formula, system, theory, remark, harmonic wavenumber [cm-1]
alpha-cristobalite SiO2 (101) surface carrying 4.9 × 10¹⁴ single silanols/cm², "band of the O-H stretch of hydrogen-bonded OH bonded to Hf and Si (one mode per cell) at the reacting site before the step O-HfCl3* + iPrOH → O-HfCl2(OiPr)* + HCl (earlier: HfCl4 binds at O-H and loses Cl as HCl), 1.6 nm² cell", rev-vdW-DF2, such values missed their lab check in r2SCAN+rVV10, 3392